Calculated properties

[RPA, on RPBE's structures] ScHfN2 (0 0 1) surface (#141), sites: 1: hydrogen adsorption energy in the random phase approximation = -0.27 eV
[the study of adsorption in the RPA (on RPBE's orbitals and r²SCAN+rVV10's structures)] half-Heusler ScRhTe (1 1 0) surface, sites: 1: hydrogen adsorption energy in the random phase approximation = -0.26 eV